orthorhombic Na2S3 (Pnma) was studied in r²SCAN+rVV10, where its density equals 2.25 g cm⁻³, its energy relative to the most stable decomposition products equals 6 meV atom⁻¹ and its E_coh equals 3.13 eV/atom.
cubic Re3Ni (Pm-3m) was studied in r²SCAN, where its density equals 18.80 g cm⁻³, its energy relative to the most stable decomposition products equals 130 meV atom⁻¹, its E_coh equals 6.81 eV/atom and its N(E_F) equals 0.60 per eV per atom.
Within r²SCAN+rVV10, trigonal PbHgSe2 (P3m1) is found to have a density of 7.97 g cm⁻³, an energy relative to the most stable decomposition products of 55 meV atom⁻¹ and an E_coh of 2.72 eV/atom.
rhombohedral TlF3 (R-3c) was studied in r²SCAN, where its density equals 6.92 g cm⁻³, its energy relative to the most stable decomposition products equals 37 meV atom⁻¹ and its E_coh equals 3.12 eV/atom. Measurements on TlF3 (orthorhombic, Pnma) find a density of 8.65 g/cm³.
cubic LiV2O4 (Fd-3m) was studied in r²SCAN, where its density equals 4.15 g cm⁻³, its energy relative to the most stable decomposition products equals 12 meV atom⁻¹, its E_coh equals 5.80 eV/atom and its N(E_F) equals 0.15 per eV per atom.
Within r²SCANh, monoclinic PrFeO4 (P21/c) is found to have a density of 6.23 g cm⁻³ and an energy relative to the most stable decomposition products of 145 meV atom⁻¹.
rock-salt GeAs was studied in r²SCAN, where its density equals 6.31 g cm⁻³, its energy relative to the most stable decomposition products equals 211 meV atom⁻¹, its E_coh equals 3.21 eV/atom and its N(E_F) equals 0.30 per eV per atom. As measured, GeAs (tetragonal high-pressure phase (distorted NaCl), quenched, I4mm) has a density of 6.1 g/cm³ (X-ray density).
orthorhombic LiNiPO4 (Imma) was studied in r²SCAN+U, where its density equals 4.31 g cm⁻³ and its energy relative to the most stable decomposition products equals 56 meV atom⁻¹.